Computed values

B2 AuZn [Pm-3m], (110) slab, 13.5 Å thick layer by MACE-MPA-0 (machine-learned potential) => surface energy 0.63 J/m²
B2 ScRu [Pm-3m], (110) slab, 13.6 Å thick layer by GGA-PBEsol (remark: doubtful: it includes the strain energy of another functional's geometry) => surface energy 2.17 J/m²
Al4SeS3 [P3m1], As substituting for Se, 1 in 4 by LDA (remark: doubtful: it includes the strain energy of another functional's geometry) => substitution energy 2.17 eV
Cd4 S3 Te1 [P3m1], chlorine replacing sulfur (Cl_S) (site 2 of 3), sublattice concentration 1/12 by PET-OMat-S (machine-learned potential) => substitution energy -0.12 eV